Q: What does r²SCAN give for Mo2Ga (I4/mmm)?
A: The molybdenum electric field gradient (Vzz) is -5.49 ×10²¹ V/m², the quadrupole asymmetry parameter for molybdenum is 0.00, the Mo NQCC (absolute value) is 2.92 MHz, the highest nuclear quadrupole resonance frequency of molybdenum is 0.876 MHz, the gallium electric field gradient (Vzz) is -4.82 ×10²¹ V/m² and the quadrupole asymmetry parameter for gallium is 0.00.